Computed values

added helium atom in amorphous MoN, in one cell, at the most stable site, with nearby atoms Mo 2.22, N 2.38, N 2.44, N 2.46, N 2.48, Mo 2.56 Å away
functional: r2SCAN meta-GGA
remark: a learned potential made the glass
vibrational frequency of He in the fixed host (lowest of three modes): 259 cm⁻¹
vibrational frequency of He in the fixed host (middle of three modes): 349 cm⁻¹
vibrational frequency of He in the fixed host (highest of three modes): 527 cm⁻¹